First-principles data

r2SCAN run on Zn2HfO4 (space group C2/m) finished: energy above hull (E_hull) = 68 meV/atom, cohesive energy = 5.45 eV atom⁻¹, ρ = 6.96 g/cm3, energy of formation including the spin-orbit interaction = -2.494 eV atom⁻¹
r2SCAN run on ErBi₂O₄Br (space group P4/mmm) (remark: 4f levels left out) finished: energy above hull (E_hull) = 0.0 meV/atom, ρ = 8.80 g/cm3, energy of formation including the spin-orbit interaction = -2.107 eV atom⁻¹